With r2SCAN+rVV10, we obtain for AlMeCl2 adsorbed on Si0.5Ge0.5(100)-(2×1), with one H on each dimer atom (0.82 intact molecules per nm²) (remark: one random arrangement of the alloy) a shortest bond from adsorbate Al to surface H of 1.83 Å, a largest change in Al-Cl bond length on adsorption of 0.041 Å, a largest change in Al-C bond length on adsorption of 0.010 Å and a largest change in C-H bond length on adsorption of 0.002 Å.